Calculated properties

PET-MAD-S 1.6 (machine-learned potential) run on HfZrN2 [P-6m2], started as P3m1 finished: volume per atom = 11.8 A^3/atom